Computed values

AlN(10-10), with one F on each top Al and one H on each top N, after replacing 2.2 N per nm² by 3 F each, 0.93 nm² cell / RPBE//r²SCAN+rVV10 (remark: a rebuilt layer, which a real surface needn't reach) / vacuum level shift relative to the unmodified surface, referenced to the electrostatic potential deep in the slab: -0.10 eV
hydroxylated wurtzite ZnO(0001) bearing 5.6 μ-OH per nm², after Cl replaced 5.5 OH per nm², 1.08 nm² supercell / HSE06//r²SCAN+rVV10 (remark: the polar slab has an unscreened field) / vacuum level shift relative to the unmodified surface, referenced to the electrostatic potential deep in the slab: 3.27 eV
β-Si$_3$N$_4$(10$\bar{1}$0) slab, initially clean, following replacement of nitrogen by chlorine (0.8 N nm⁻², 3 Cl for each), 1.32 nm² supercell / RPBE//r²SCAN+rVV10 (remark: a rebuilt layer, which a real surface needn't reach) / vacuum level shift relative to the unmodified surface, referenced to the electrostatic potential deep in the slab: 0.00 eV
fluorine-modified amorphous Al$_2$O$_3$ (bare starting surface, 7.2 substitutions/nm², each replacing one O with 2 F), 1.11 nm² supercell / r²SCAN+rVV10 (remark: a rebuilt layer, which a real surface needn't reach; one patch of a glass that a learned potential made; the slab may be too thin) / vacuum level shift relative to the unmodified surface, referenced to the electrostatic potential deep in the slab: 1.05 eV
initially bare monoclinic HfO2(-111), after adsorbing 6.9 HCl per nm², 1.31 nm² cell / r²SCAN+rVV10 (remark: a rebuilt layer, which a real surface needn't reach) / vacuum level shift relative to the unmodified surface, referenced to the electrostatic potential deep in the slab: 1.44 eV
Si(111), H-capped at every top Si atom, with Cl in place of 0.9 H per nm², 1.15 nm² supercell / HSE06//r²SCAN+rVV10 (remark: r2SCAN+rVV10 missed its lab check on level shifts) / vacuum level shift relative to the unmodified surface, referenced to the electrostatic potential deep in the slab: 0.22 eV
reconstructed fluorinated rutile TiO$_2$(110) surface with terminal and bridging F, after adsorption of 1.7 HF/nm², 1.15 nm² supercell / HSE06//r²SCAN+rVV10 (remark: a rebuilt layer, which a real surface needn't reach; sensitive to the slab's thickness) / vacuum level shift relative to the unmodified surface, referenced to the electrostatic potential deep in the slab: -0.50 eV
bare buckled-dimer Ge(100), p(2×2) cell, following HCl adsorption to 1.6 × 10¹⁴ molecules cm⁻², 1.28 nm² supercell / rev-vdW-DF2//r²SCAN+rVV10 (remark: r2SCAN+rVV10 missed its lab check on level shifts) / vacuum level shift relative to the unmodified surface, referenced to the electrostatic potential deep in the slab: 0.55 eV
α-quartz SiO$_2$(0001) with a geminal silanol density of 9.7 nm⁻², after 3.5 nm⁻² of surface OH was swapped for Cl, 1.44 nm² supercell / HSE06//r²SCAN+rVV10 / vacuum level shift relative to the unmodified surface, referenced to the electrostatic potential deep in the slab: 0.12 eV
rearranged hydroxyl-terminated (OH) hexagonal La$_2$O$_3$(0001) slab in which Cl atoms replace 7.5 OH groups per nm², 1.20 nm² supercell / r²SCAN+rVV10 (remark: a rebuilt layer, which a real surface needn't reach) / vacuum level shift relative to the unmodified surface, referenced to the electrostatic potential deep in the slab: 3.13 eV
Cl-substituted m-ZrO$_2$($\bar{1}$11), initially bare, with 3.0 O per nm² removed and 2 Cl added for each, 1.33 nm² supercell / rev-vdW-DF2//r²SCAN+rVV10 / vacuum level shift relative to the unmodified surface, referenced to the electrostatic potential deep in the slab: 1.15 eV
initially bare amorphous InGaZnO4, after replacing 6.0 O per nm² by 2 Cl each, 1.16 nm² cell / HSE06//r²SCAN+rVV10 (remark: a rebuilt layer, which a real surface needn't reach; one patch of a glass that a learned potential made) / vacuum level shift relative to the unmodified surface, referenced to the electrostatic potential deep in the slab: 1.05 eV
Si0.5Ge0.5(100), with OH on each dimer's Si and H on its Ge, on alternate sides of the row, after replacing 3.3 OH per nm² by Cl, 1.23 nm² supercell / r²SCAN+rVV10 (remark: one random arrangement of the alloy; this method missed its lab check on level shifts) / vacuum level shift relative to the unmodified surface, referenced to the electrostatic potential deep in the slab: 0.97 eV